First-principles data

Within r²SCAN, OsLiGe4 (No. 140) is found to have a shear modulus of 81 GPa and a Young's modulus E of 192 GPa.
LuLiTeS (No. 156) was studied in r2SCAN+rVV10, where its shear modulus equals 18 GPa and its Young's modulus E equals 47 GPa.
AlSc2Si2 (No. 127) was studied in r²SCAN, where its shear modulus equals 80 GPa and its Young's modulus E equals 193 GPa.
Within r2SCAN+rVV10, LaTlTe2 (No. 166) is found to have a shear modulus of 18 GPa and a Young's modulus E of 46 GPa.
UCaLiF8 (No. 82) was studied in r2SCAN+U, where its shear modulus equals 11 GPa and its Young's modulus E equals 31 GPa.
Within r2SCAN+U, normandite (TiMnCaNaSi2O8F) is found to have a shear modulus of 66 GPa and a Young's modulus E of 166 GPa.
Within r²SCAN, AlZr3C (No. 127) is found to have a shear modulus of 85 GPa and a Young's modulus E of 212 GPa.
Pb2TeSe (No. 166) was studied in r2SCAN+rVV10, where its shear modulus equals 29 GPa and its Young's modulus E equals 72 GPa.